First-principles data

Compound, Space group, Case, Method, Remark, Result
ordered GaTe0.5Se0.5, #156, "neutral gallium monovacancy (site 1 of 8), supercell of 48 atoms", optB88-vdW, "doubtful: the moment doesn't fit the electron count, so bands are partly filled on this k-mesh", net spin moment of the cell 0.554 μB; largest spin moment on one atom 0.072 μB
Si2CO6, C2, "Sb substituting for Si, 25% Sb", PBE, -, net spin moment of the cell 1 μB; largest spin moment on one atom 0.205 μB
ordered Ge0.25Si0.75O2, #5, "neutral silicon monovacancy (site 1 of 2), supercell of 24 atoms", PBE, -, net spin moment of the cell 3.999 μB; largest spin moment on one atom 0.759 μB
Li2PNO6, #155, "platinum dopant on a lithium site, dopant: Pt, 12.5%", r2SCAN, -, net spin moment of the cell 1 μB; largest spin moment on one atom 0.817 μB
tetragonal scheelite BiVO4, I41/a, "neutral V vacancy, 24-atom cell", LDA, -, net spin moment of the cell 1 μB; largest spin moment on one atom 0.193 μB
CdHgSTe, P3m1, "V substituting for Cd, under +0.8% of biaxial strain in the (0001) plane (on the ordered crystal's own axes), 25% V", LDA, "doubtful: the moment doesn't fit the electron count, so bands are partly filled on this k-mesh", net spin moment of the cell 2.488 μB; largest spin moment on one atom 2.486 μB
NaBiTi2O6, C2/m, "F substituting for O (3-fold site), 1 in 18", revPBE, -, net spin moment of the cell 1 μB; largest spin moment on one atom 0.112 μB
K5Cl4I, C2/m, "neutral Cl vacancy (site 2 of 2), 30-atom cell", PBEsol, doubtful, net spin moment of the cell 1.001 μB
ordered Si0.25Ge0.75O2, #5, "chlorine dopant on an oxygen site (site 2 of 4), dopant: Cl, 6.25%", PBEsol, -, net spin moment of the cell 1 μB; largest spin moment on one atom 0.218 μB
WMoSSe3, P3m1, "neutral W vacancy, 24-atom cell", rev-vdW-DF2, "doubtful: the moment doesn't fit the electron count, so bands are partly filled on this k-mesh", net spin moment of the cell 0.746 μB; largest spin moment on one atom 0.070 μB
ZnCr2O4, #141, "nitrogen dopant on an oxygen site, 1/16 substitution", PBE, -, net spin moment of the cell 1 μB; largest spin moment on one atom 2.345 μB
Y3Sc2AlN6, #156, "carbon dopant on a nitrogen site (site 2 of 6), dopant: C, 5.56%", LAK, -, net spin moment of the cell 0.962 μB; largest spin moment on one atom 0.301 μB
Sb6SeTe8, #1, "neutral antimony monovacancy (site 6 of 6), supercell of 30 atoms", HSE06, doubtful, net spin moment of the cell 0.007 μB; largest spin moment on one atom 0.004 μB
LaY3O6, #156, "zirconium dopant on an yttrium site (site 1 of 3), 1/12 substitution", PBEsol, doubtful, net spin moment of the cell 0.354 μB; largest spin moment on one atom 0.034 μB
ZrSi5C6, #146, "neutral silicon monovacancy (site 3 of 3), supercell of 24 atoms", PBEsol, "doubtful: the moment doesn't fit the electron count, so bands are partly filled on this k-mesh", net spin moment of the cell 1.36 μB; largest spin moment on one atom 0.515 μB
CsI3, #62, "sulfur dopant on an iodine site (4-fold site), 1/24 substitution", PBEsol, -, net spin moment of the cell 0.999 μB; largest spin moment on one atom 0.205 μB
CoSb3, Im-3, "Pt substituting for Co, 1 in 8", PBEsol, doubtful, net spin moment of the cell 0.235 μB; largest spin moment on one atom 0.036 μB
ordered In0.2Al0.8Sb, #1, "neutral antimony monovacancy (site 3 of 5), supercell of 30 atoms", AM05, "doubtful: the moment doesn't fit the electron count, so bands are partly filled on this k-mesh", net spin moment of the cell 0.704 μB; largest spin moment on one atom 0.176 μB
Ti2Pt2GeSi, P-4m2, "neutral Ti vacancy (site 1 of 2), under -0.75% of biaxial strain in the (001) plane, 48-atom cell", r2SCAN, doubtful, net spin moment of the cell 2 μB
GeSi2O6, #5, "neutral silicon monovacancy, supercell of 36 atoms", PBEsol, doubtful, net spin moment of the cell 4 μB; largest spin moment on one atom 0.611 μB
La4S3Te3, Cm, "Sb substituting for Te (site 3 of 3), 1 in 9", r2SCAN+D3(BJ)-ATM, -, net spin moment of the cell 1 μB; largest spin moment on one atom 0.400 μB
Pd3P2S8, #164, "tin dopant on a phosphorus site, 1/4 substitution", r2SCAN+D3(BJ), "doubtful: the moment doesn't fit the electron count, so bands are partly filled on this k-mesh", net spin moment of the cell 0.780 μB; largest spin moment on one atom 0.203 μB
HfZrTi2O8, #6, "neutral interstitial hydrogen, supercell of 24 atoms", PBEsol, -, net spin moment of the cell 1 μB; largest spin moment on one atom 0.268 μB
ilmenite-type MgSnO3, #148, "sodium dopant on a magnesium site, 1/8 substitution", PBEsol, -, net spin moment of the cell 0.999 μB; largest spin moment on one atom 0.079 μB